First-principles data

Calculations on the D019 TiCo₃(0001) surface (8.2 Å thick) with MACE-MPA-0 (machine-learned potential) yield a surface energy γ of 2.04 J m-2.
With r2SCAN, we obtain for Zn_Cd (site 1 of 2) in Cd₂HgTe₃ [Pmn2₁] (on 1 of 8 sublattice sites) a unit cell dimension a of 4.618 Å, a cell parameter along the b axis of 13.85 Å, a lattice parameter c of 6.517 Å, a mean dopant-site bond length (CN = 4) of 2.678 Å and a per-atom volume change ΔV/V0 of -1.711 %.
With PBEsol, we obtain for Ga_Si in ZnSiO₃ [Ibam] (on 1 of 8 sublattice sites) (remark: doubtful: the moment doesn't fit the electron count, so bands are partly filled on this k-mesh) a M_tot per cell of 0.807 μ_B and a largest local spin magnetic moment μ_spin of 0.187 μ_B.
Calculations on the Mg₂CdZnO₄(100) surface [I4̄2m] (7.1 Å thick) with r2SCAN yield an electron affinity χ of 6.00 eV.
Calculations on neutral V_Ru in Sc₄RuCu₂Zn [R3̄m] (calculated in a cell of 32 atoms) with r2SCAN+rVV10 yield a D(E) averaged from about 0.4 eV below to about 0.4 eV above EF of 0.687 states/eV per atom.
Calculations on neutral Bᵢ in 312 MAX phase Hf₃C₂Sn (36-atom cell, chemical potentials of the pure elements) with r2SCAN+SOC (remark: doubtful: it includes the strain energy of another functional's geometry) yield a formation energy of 2.91 eV.
With MS-PBEl, we obtain for a 2D slab of HfNbSn₂S₈ [Pm] (1-layer) a D(E) averaged from about 0.2 eV below to about 0.2 eV above EF of 0.346 states/eV per atom.
With CHGNet 0.3.0 (machine-learned potential), we obtain for the (110) surface of PtCu [Pmc21] (4.5 Å film) a surface energy γ of 1.02 J m-2.
With WC, we obtain for neutral Cuᵢ in Rb₄Fe₂S₅ [P1̄] (44-atom cell, chemical potentials of the pure elements) (remark: not the ground state; doubtful: it includes the strain energy of another functional's geometry) a formation energy of 0.38 eV.
Calculations on neutral V_Ga (site 1 of 2) in In₃GaTe₂Se₂ [P3m1] (calculated in a cell of 48 atoms) with rVV10 yield a mean outward NN displacement Δr around the defect of 0.161 Å and a largest displacement magnitude among host-lattice atoms of 0.593 Å.
With MACE-MPA-0 (machine-learned potential), we obtain for Ni_Sn in chalcopyrite CdSnP₂ [I4̄2d] (on 1 of 8 sublattice sites) an energy of substitution of 0.54 eV.
Calculations on the RbTl₂F₇(100) surface [Cmmm] (6.9 Å thick) with N12 yield an IP of 8.65 eV.
With PBEsol, we obtain for the Li₂HCl(112̄0) surface [R3̄m] (15.0 Å thick) a surface energy γ of 0.32 J m-2.
With HSE06, we obtain for Bi_S in Pb₇S₂Se₅ [C2/m] (on 1 of 6 sublattice sites) a calculated largest energy gap near the Fermi level of 0.549 eV and a calculated energy of the lowest unoccupied state relative to the highest occupied state of 0.000 eV.
With HSE06, we obtain for Cr_Ge in thortveitite-type Sc₂Ge₂O₇ (on 1 of 6 sublattice sites) a unit cell dimension a of 6.493 Å, a cell parameter along the b axis of 8.744 Å, a lattice parameter c of 4.935 Å, a mean dopant-site bond length (CN = 4) of 1.773 Å and a per-atom volume change ΔV/V0 of -0.153 %.
With HSE06, we obtain for the C49-TiSi₂(110) surface (6.8 Å thick) (remark: doubtful) a D(E) averaged from about 0.2 eV below to about 0.2 eV above EF of 0.348 states/eV per atom.
With PET-OMAD-S (machine-learned potential), we obtain for the Sr₆RhSb₂(101̄0) surface [P6̄2m] (22.5 Å thick) a surface energy γ of 0.41 J m-2.
Calculations on the beta2-Na₂ThF₆(101̄0) surface (10.4 Å thick) with r2SCAN+SOC yield an electron affinity χ of 1.06 eV.
Calculations on TaNbNiSi2 [Cm] with r2SCAN yield a transverse wave speed cT in a polycrystalline solid of 3.899 km/s and a Debye temperature derived from elastic moduli of 533.8 K.
Calculations on Ba₂Pt₂In [C2/c] with MACE-MPA-0 (machine-learned potential) yield a Hill shear modulus of 19.53 GPa, a Young's modulus E in the Hill approximation of 51.69 GPa, a polycrystalline Poisson's ratio ν (Hill average) of 0.323, a polycrystalline longitudinal elastic wave velocity vl of 2.879 km/s, a transverse wave speed cT in a polycrystalline solid of 1.472 km/s and a Debye temperature derived from elastic moduli of 160.3 K.
With HSE12, we obtain for NbMnNiAl [F4̄3m] a calculated energy gap of 0.00 eV.
With HSE06, we obtain for the MgPbS₂(100) surface [C2/m] (22.5 Å thick) an IP of 4.73 eV.
Calculations on Al_Fe in MnFeSi [P6̄2m] (x_Al = 16.7%) with OFR2 yield a D(E) averaged from about 0.4 eV below to about 0.4 eV above EF of 0.453 states/eV per atom, a spin polarization near the Fermi level of -31.27 %, a M_tot per cell of 25.34 μ_B and a largest local spin magnetic moment μ_spin of 3.003 μ_B.
Calculations on Li substituting for Cu in Ru2NiCu [P4/mmm] (1 in 9) with r2SCAN yield an energy of substitution of -0.08 eV.